First-principles data

| Formula | Symmetry | Case | Functional | Remark | Result |
|---|---|---|---|---|---|
| Fe₂Ni₅V | I4/mmm, No. 139 | - | r2SCAN | doubtful | single-crystal elastic constant C13 145.1 GPa; single-crystal elastic constant C33 310.7 GPa; single-crystal elastic constant C44 138.4 GPa; max. atomic spin moment m_s 2.935 μB; isotropic Poisson ratio (VRH) 0.278; aggregate compressional wave velocity V_P 6.258 km/s |
| MgOSc₂ | R3̄m, No. 166 | - | HSE12 | - | single-crystal elastic constant C13 33.19 GPa; single-crystal elastic constant C33 167.9 GPa; single-crystal elastic constant C44 39.74 GPa; isotropic Poisson ratio (VRH) 0.243; aggregate compressional wave velocity V_P 6.978 km/s; transverse elastic wave velocity in the polycrystal 4.066 km/s |
| Na₂PRb | R3m, No. 160 | - | PBEsol | - | single-crystal elastic constant C13 2.64 GPa; single-crystal elastic constant C33 24.58 GPa; single-crystal elastic constant C44 4.03 GPa; isotropic Poisson ratio (VRH) 0.257; aggregate compressional wave velocity V_P 3.633 km/s; transverse elastic wave velocity in the polycrystal 2.077 km/s |
| Cu₄MnTe₄ | I4̄2m, No. 121 | - | PBEsol | - | single-crystal elastic constant C13 52.33 GPa; single-crystal elastic constant C33 90.74 GPa; single-crystal elastic constant C44 26.50 GPa; max. atomic spin moment m_s 3.516 μB; isotropic Poisson ratio (VRH) 0.344; aggregate compressional wave velocity V_P 3.672 km/s |
| Ba₂CuPt | R3m, No. 160 | - | HSE06 | - | single-crystal elastic constant C13 4.58 GPa; single-crystal elastic constant C33 19.84 GPa; single-crystal elastic constant C44 2.06 GPa; isotropic Poisson ratio (VRH) 0.332 |
| YNbO₄ (yttrium niobate) | I4₁/amd, No. 141 | - | r2SCAN | - | single-crystal elastic constant C13 86.16 GPa; single-crystal elastic constant C33 271.7 GPa; single-crystal elastic constant C44 33.42 GPa; isotropic Poisson ratio (VRH) 0.352; aggregate compressional wave velocity V_P 6.497 km/s; transverse elastic wave velocity in the polycrystal 3.101 km/s |
| D022 zirconium trialuminide | I4/mmm, No. 139 | - | r2SCAN | - | single-crystal elastic constant C13 47.78 GPa; single-crystal elastic constant C33 215.4 GPa; single-crystal elastic constant C44 98.10 GPa; isotropic Poisson ratio (VRH) 0.176; aggregate compressional wave velocity V_P 7.507 km/s; transverse elastic wave velocity in the polycrystal 4.708 km/s |
| ordered Sn₀.₅Si₂.₅N₄ | I4̄, No. 82 | - | PBEsol | - | single-crystal elastic constant C13 188.1 GPa; single-crystal elastic constant C33 308.7 GPa; single-crystal elastic constant C44 158.4 GPa; isotropic Poisson ratio (VRH) 0.289; Vickers hardness (empirical model) 17.36 GPa; aggregate compressional wave velocity V_P 9.590 km/s |
| Fe3SnTe2 | P63/mmc | - | rVV10 | - | single-crystal elastic constant C13 12.10 GPa; single-crystal elastic constant C33 52.04 GPa; single-crystal elastic constant C44 13.88 GPa; max. atomic spin moment m_s 2.596 μB; isotropic Poisson ratio (VRH) 0.312 |
| PS₂ | P3̄m1, No. 164 | - | LDA | - | single-crystal elastic constant C13 13.01 GPa; single-crystal elastic constant C33 53.81 GPa; single-crystal elastic constant C44 13.67 GPa; isotropic Poisson ratio (VRH) 0.272 |
| Al₂PtRu | P4/mmm, No. 123 | - | vdW-DF2 | - | single-crystal elastic constant C13 127.4 GPa; single-crystal elastic constant C33 241.5 GPa; single-crystal elastic constant C44 81.99 GPa; isotropic Poisson ratio (VRH) 0.296; aggregate compressional wave velocity V_P 5.291 km/s; transverse elastic wave velocity in the polycrystal 2.846 km/s |
| CdGe₂ | R3̄m, No. 166 | - | r2SCAN | - | single-crystal elastic constant C13 37.86 GPa; single-crystal elastic constant C33 85.98 GPa; single-crystal elastic constant C44 7.83 GPa; isotropic Poisson ratio (VRH) 0.354; aggregate compressional wave velocity V_P 3.518 km/s; transverse elastic wave velocity in the polycrystal 1.671 km/s |
| Ba₆MnNi | P3̄1c, No. 163 | - | r2SCAN | not the ground state | single-crystal elastic constant C13 5.92 GPa; single-crystal elastic constant C33 19.60 GPa; single-crystal elastic constant C44 5.78 GPa; max. atomic spin moment m_s 4.380 μB; isotropic Poisson ratio (VRH) 0.261; aggregate compressional wave velocity V_P 2.223 km/s |
| Al₄InNSb₄ | I4̄, No. 82 | at 1 GPa | r2SCAN | - | single-crystal elastic constant C13 56.79 GPa; single-crystal elastic constant C33 105.9 GPa; single-crystal elastic constant C44 49.43 GPa; isotropic Poisson ratio (VRH) 0.280; aggregate compressional wave velocity V_P 4.995 km/s; transverse elastic wave velocity in the polycrystal 2.763 km/s |
| Sr2SI2 | R-3m | - | PBEsol+D3(BJ) | - | single-crystal elastic constant C13 15.57 GPa; single-crystal elastic constant C33 38.58 GPa; single-crystal elastic constant C44 13.05 GPa; isotropic Poisson ratio (VRH) 0.262 |
| BrCN | R3m, No. 160 | - | LDA | - | single-crystal elastic constant C13 2.88 GPa; single-crystal elastic constant C33 151.8 GPa; single-crystal elastic constant C44 3.72 GPa; isotropic Poisson ratio (VRH) 0.286 |
| In₂Ni₅Pd | I4/mmm, No. 139 | - | r2SCAN | - | single-crystal elastic constant C13 140.0 GPa; single-crystal elastic constant C33 217.5 GPa; single-crystal elastic constant C44 103.3 GPa; max. atomic spin moment m_s 0.408 μB; isotropic Poisson ratio (VRH) 0.314; aggregate compressional wave velocity V_P 5.191 km/s |
| MnCo7 | P-6m2 | - | PBEsol | doubtful | single-crystal elastic constant C13 115.0 GPa; single-crystal elastic constant C33 451.4 GPa; single-crystal elastic constant C44 115.5 GPa; max. atomic spin moment m_s 2.355 μB; isotropic Poisson ratio (VRH) 0.262; aggregate compressional wave velocity V_P 6.513 km/s |
| CrV2CN2 | I4/mmm | - | PBEsol | not the ground state | single-crystal elastic constant C13 138.0 GPa; single-crystal elastic constant C33 470.0 GPa; single-crystal elastic constant C44 131.9 GPa; max. atomic spin moment m_s 1.123 μB; isotropic Poisson ratio (VRH) 0.261; aggregate compressional wave velocity V_P 8.786 km/s |
| As₂BrCa₄H | R3̄m, No. 166 | - | PBEsol+D3 | - | single-crystal elastic constant C13 28.39 GPa; single-crystal elastic constant C33 34.32 GPa; single-crystal elastic constant C44 32.57 GPa; isotropic Poisson ratio (VRH) 0.257; aggregate compressional wave velocity V_P 4.319 km/s; transverse elastic wave velocity in the polycrystal 2.469 km/s |
| Fe₂NbV₃ | P4/mmm, No. 123 | - | r2SCAN | doubtful | single-crystal elastic constant C13 82.77 GPa; single-crystal elastic constant C33 175.6 GPa; single-crystal elastic constant C44 76.82 GPa; max. atomic spin moment m_s 2.551 μB; isotropic Poisson ratio (VRH) 0.273; aggregate compressional wave velocity V_P 5.501 km/s |
| BiISr₂ | R3̄m, No. 166 | - | HSE06 | - | single-crystal elastic constant C13 12.93 GPa; single-crystal elastic constant C33 29.28 GPa; single-crystal elastic constant C44 11.55 GPa; isotropic Poisson ratio (VRH) 0.258; aggregate compressional wave velocity V_P 2.726 km/s; transverse elastic wave velocity in the polycrystal 1.558 km/s |
| CsRhS2 | R-3m | - | PBEsol | - | single-crystal elastic constant C13 42.85 GPa; single-crystal elastic constant C33 99.14 GPa; single-crystal elastic constant C44 38.70 GPa; isotropic Poisson ratio (VRH) 0.268; aggregate compressional wave velocity V_P 4.660 km/s; transverse elastic wave velocity in the polycrystal 2.625 km/s |
| kesterite Cu2ZnSiS4 | I-4 | - | PBEsol | - | single-crystal elastic constant C13 76.10 GPa; single-crystal elastic constant C33 123.4 GPa; single-crystal elastic constant C44 51.52 GPa; isotropic Poisson ratio (VRH) 0.317; aggregate compressional wave velocity V_P 5.870 km/s; transverse elastic wave velocity in the polycrystal 3.041 km/s |